| formula | method | remark | log10 of the high-pressure-limit rate constant (cm³ molecule⁻¹ s⁻¹) at 100 °C | log10 of the high-pressure-limit rate constant (cm³ molecule⁻¹ s⁻¹) at 200 °C | log10 of the high-pressure-limit rate constant (cm³ molecule⁻¹ s⁻¹) at 300 °C | log10 of the high-pressure-limit rate constant (cm³ molecule⁻¹ s⁻¹) at 400 °C |
|---|---|---|---|---|---|---|
| the gas-phase protolysis Sn(CH3)2(OH)2 + H2O → Sn(CH3)(OH)3 + CH4 | transition-state theory with Eckart tunneling on PBE0-D3(BJ)//ωB97X-D3(BJ) | the same calculation in ωB97M-V missed its lab check on rates | -30.5 | -27.1 | -24.9 | -23.2 |